Computed values

When the rhombohedral Bi2GeTe4(0001)/cubic SrTiO3(110) heterojunction is calculated with r²SCAN+rVV10 with HSE06 band edges (remark: this method missed its lab check), the conduction band offset of Bi2GeTe4 with respect to SrTiO3 is -1.20 eV. We ran HSE06 with spin–orbit coupling on p-type conduction in lutetium hafnate (Lu2Hf2O7) [C2/m] and found that its Seebeck coefficient (1e+18 cm⁻³ doping, 300 K) is 616 μV K⁻¹, its Seebeck coefficient (1e+19 cm⁻³ doping, 300 K) is 420 μV K⁻¹, its Seebeck coefficient (1e+20 cm⁻³ doping, 300 K) is 234 μV K⁻¹ and its Seebeck coefficient (1e+21 cm⁻³ doping, 300 K) is 114 μV K⁻¹. We ran DFT-r2SCAN on Ir2Ta [C2/m] and found that its EFG asymmetry (Ta) is 0.11. We ran DFT-r2SCAN on PSi2Sr5 [I4/mcm] and found that its net magnetic moment μ is 0.00 Bohr magnetons per atom. When a vertical Bi2Te3/BiTeCl heterostructure of monolayers is calculated with r²SCAN+rVV10 (remark: unreliable, as it has next to no gap), the interfacial dipole step ΔV is -0.048 eV. When Ag2BaS4Sn [I222] (single point on the r2SCAN geometry) is calculated with G0W0 from HSE06, the calculated electronic band gap is 1.96 eV. In experiments on Ag2BaS4Sn (I222), the band gap is 1.88 eV (orthorhombic, single crystal). We ran DFT-r2SCAN on gold-197 Mössbauer spectra of AuPSb2 [Cm] and found that its QS(Au) is 1.60 mm/s, its gold electric field gradient (V_zz) is 13.3 ×10²¹ V/m² and its EFG asymmetry (Au) is 0.94. When Ac2BaK3O6 [C2/m] is calculated with DFT-HSE06, the maximum magnitude of the atomic-sphere moment μ(O) is 0.42 μB. We ran r²SCAN+rVV10 shifted to the HSE06 gap on C26H28O4 [P-1] and found that its calculated optical absorption onset relative to E_g is 0.09 eV. When BaF2O7Si2Y2 [P-1] is calculated with DFT-r2SCAN, the electron effective mass including polaronic renormalisation is 2.4 m0. We ran DFT-r2SCAN on YAlO3 [Pmc21] (remark: signs depend on the cell's orientation) and found that its frequency-doubling coefficient d32 is -0.01 pm/V. We ran r²SCAN with HSE06 band edges on the vanadium self-interstitial in scheelite-type yttrium orthovanadate (at the chemical potential limit most favorable to the defect) and found that its energy of defect formation with the Fermi level at the gap centre is -0.01 eV. When Y3Al3Cr2O12 [Ia-3d] (at 600 K) is calculated with r²SCAN+U, the median mean free path of heat carriers is 47 nm, the median group velocity v_g of the heat carriers is 4.3 km/s and the median τ of heat-carrying phonons is 11 ps. We ran r²SCAN with spin–orbit coupling on CoCuGeIr [F-43m] and found that its MAE/V is -4.85 MJ/m³ and its E_MAE is -1.5 meV per magnetic atom. We ran DFT-r2SCAN on B2Ga2O7Sr [Cmcm] (evaluated at temperature T = 300 K) and found that its lattice thermal conductivity κ_L of an individual 100 nm crystallite along the a axis is 2.1 W/m·K. We ran DFT-r2SCAN on the 197Au Mössbauer spectrum of Sc5Au2Sb [I4/mcm] and found that its QS(Au) is 2.53 mm/s, its gold electric field gradient (V_zz) is 20.8 ×10²¹ V/m² and its EFG asymmetry (Au) is 0.98.